Compound & Space group & Theory & Result \\
\hline
SrSeO$_{3}$ & P2$_{1}$/c & r²SCAN & r2SCAN gap without the coupling 4.92 eV \\
ScVB$_{3}$ & Cmcm & r²SCAN & mean Bader charge (Sc) 1.57 e; mean Bader charge (V) 1.11 e; mean Bader charge (B) -0.89 e \\
Na$_{2}$HPO$_{4}$ & P2$_{1}$ & r2SCAN + SOC & valence spin splitting 0.00 meV; conduction spin splitting 0.00 meV \\
SrCo(SeO$_{4}$)$_{2}$ & R$\bar{3}$ & r2SCAN+U & other spins edge below the valence band top 0.32 eV; other spins edge above the conduction band bottom 0.08 eV \\
Sc$_{2}$MgRh$_{3}$ & P4/mmm & r²SCAN & plasma frequency 4.92 eV; rms Fermi velocity 6.83 ×10⁵ m/s; resistivity times mean free path 15.5 ×10⁻¹⁶ Ω m²; lowest plasma frequency 4.63 eV; highest plasma frequency 5.46 eV; resistivity times mean free path along best axis 13.0 ×10⁻¹⁶ Ω m² \\
C10H8N2S & P-1 & r2SCAN+rVV10 & energy above hull 253 meV/atom; cohesive energy 5.11 eV/atom; density 1.49 g/cm³ \\
Ba$_{3}$PtO$_{4}$ & I4/mmm & r2SCAN shifted to the HSE06 gap & refractive index at long wavelengths 2.19; electronic permittivity 4.78; refractive index at 589 nm 2.27; birefringence at long wavelengths 0.118; birefringence at 589 nm 0.143; Abbe number 18 \\
Tl$_{2}$GaPaF$_{8}$ & I$\bar{4}$m2 & r²SCAN & energy above hull 109 meV/atom; cohesive energy 4.66 eV/atom; density 6.41 g/cm³; formation energy with spin-orbit coupling -2.932 eV/atom \\